Simulation summary

## NaScS2 [R-3m, rhombohedral], carriers: holes
PBEsol, with HSE06's band energies results
hole mobility from full matrix elements, along the best axis: 48 cm²/(V s)
hole mobility in the basal plane, where the crystal is tetragonal, trigonal or hexagonal: 48 cm²/(V s)
hole mobility along c, where the crystal is tetragonal, trigonal or hexagonal: 8 cm²/(V s)
weighted hole mobility, the mobility times the density-of-states mass to the power 3/2: 34 cm²/(V s)
momentum relaxation time of holes: 16 fs
size of the Seebeck coefficient with 10¹⁸ holes per cm³, by that model: 460 μV/K

## perovskite potassium magnesium hydride, carriers: holes
PBEsol, with HSE06's band energies results
hole mobility from full matrix elements, along the best axis: 200 cm²/(V s)
weighted hole mobility, the mobility times the density-of-states mass to the power 3/2: 410 cm²/(V s)
momentum relaxation time of holes: 78 fs
acoustic phonons' share of the holes' resistance, to the nearest 5%: 20 %
holes' density-of-states mass on HSE06's bands: 1.64 mₑ

## ZnBe2S3 [Imm2, orthorhombic], carriers: holes
PBEsol, with HSE06's band energies results
hole mobility from full matrix elements, along the best axis: 99 cm²/(V s)
weighted hole mobility, the mobility times the density-of-states mass to the power 3/2: 74 cm²/(V s)
momentum relaxation time of holes: 29 fs
acoustic phonons' share of the holes' resistance, to the nearest 5%: 10 %
holes' density-of-states mass on HSE06's bands: 1.05 mₑ

## CaZn2AsP [P3m1, trigonal], carriers: holes
PBEsol, with HSE06's band energies results
hole mobility from full matrix elements, along the best axis: 330 cm²/(V s)
hole mobility in the basal plane, where the crystal is tetragonal, trigonal or hexagonal: 330 cm²/(V s)
hole mobility along c, where the crystal is tetragonal, trigonal or hexagonal: 130 cm²/(V s)
weighted hole mobility, the mobility times the density-of-states mass to the power 3/2: 46 cm²/(V s)
momentum relaxation time of holes: 50 fs
size of the Seebeck coefficient with 10¹⁸ holes per cm³, by that model: 320 μV/K

## AlSb [F-43m], carriers: holes
PBEsol, with HSE06's band energies results
hole mobility from full matrix elements, along the best axis: 520 cm²/(V s)
weighted hole mobility, the mobility times the density-of-states mass to the power 3/2: 250 cm²/(V s)
momentum relaxation time of holes: 120 fs
size of the Seebeck coefficient with 10¹⁸ holes per cm³, by that model: 370 μV/K
acoustic phonons' share of the holes' resistance: 30 %
holes' density-of-states mass on HSE06's bands: 0.61 mₑ

## LaHSe [P-6m2, hexagonal], carriers: holes
PBEsol, with HSE06's band energies results
hole mobility from full matrix elements, along the best axis: 150 cm²/(V s)
hole mobility in the basal plane, where the crystal is tetragonal, trigonal or hexagonal: 150 cm²/(V s)
hole mobility along c, where the crystal is tetragonal, trigonal or hexagonal: 42 cm²/(V s)
weighted hole mobility, the mobility times the density-of-states mass to the power 3/2: 45 cm²/(V s)
momentum relaxation time of holes: 27 fs
size of the Seebeck coefficient with 10¹⁸ holes per cm³, by that model: 390 μV/K

## gold monochloride [Cmme, orthorhombic], carriers: holes
PBEsol, with HSE06's band energies results
hole mobility from full matrix elements, along the best axis: 92 cm²/(V s)
weighted hole mobility, the mobility times the density-of-states mass to the power 3/2: 110 cm²/(V s)
momentum relaxation time of holes: 20 fs
size of the Seebeck coefficient with 10¹⁸ holes per cm³, by that model: 540 μV/K
acoustic phonons' share of the holes' resistance, to the nearest 5%: 5 %
holes' density-of-states mass on HSE06's bands: 1.67 mₑ